DFT results

| Formula | Theory | Work of separation W<sub>sep</sub> [J/m²] | Shortest distance across the interface [Å] | Interface dipole [eV] |
|---|---|---|---|---|
| tetragonal BaTiO<sub>3</sub> (110) deposited on LaGaO<sub>3</sub> (100) | r²SCAN+rVV10 | 3.04 | 1.99 | -0.27 |
| BaAl<sub>2</sub>O<sub>4</sub> (0001) deposited on InSe (0001) (P-6m2) | r²SCAN+rVV10 | 0.32 | 2.89 | 0.45 |
| C2221 Y3TaO7(010) on Fm-3m MnS(100) | r²SCAN+rVV10 | 0.84 | 1.90 | 0.14 |
| AuI (001) deposited on GaAs (110) | r²SCAN+rVV10 | 0.19 | 3.56 | -0.06 |